According to optB88-vdW, RbAg₂CuS₂ (space group I4/mmm, #139) (remark: doubtful: the gap is so narrow that the bands may be inverted) has a mean electron effective mass of 0.20 electron masses.
According to rVV10, As₂S₂Se (space group R-3m, #166) has a mean electron effective mass of 0.15 electron masses.
At the GGA-PBEsol level, KGeAs (space group R3m) shows a mean electron effective mass of 0.08 electron masses.
According to TPSS, RuAsP (space group Pmn2₁, #31) has a mean electron effective mass of 0.71 electron masses.
According to GGA-PBEsol, BaCuYSe₃ (space group P2₁/m, #11) has a mean electron effective mass of 0.47 electron masses.
According to optB88-vdW, HfZrPtSe6 (space group Cm) (remark: doubtful) has a mean electron effective mass of 1.87 electron masses.
According to LDA, CsRbIn₂O₄ (space group I-4, #82) has a mean electron effective mass of 0.33 electron masses.
At the LDA+U level, Rb2MgCl2Br2 (space group I4/mmm) shows a mean electron effective mass of 0.35 electron masses.
According to r²SCAN, Y₂Si₃N₆ (space group C2/m, #12) has a mean electron effective mass of 0.83 electron masses.
According to rVV10, Hf₂Sn₃S₁₀ (space group P-3m1, #164) has a mean electron effective mass of 0.51 electron masses.
According to MS-PBEl, LuScCCl₂ (space group P2/m, #10) has a mean electron effective mass of 0.54 electron masses.
At the GGA-PBEsol level, stannite Cu₂CdGeS₄ shows a mean electron effective mass of 0.08 electron masses.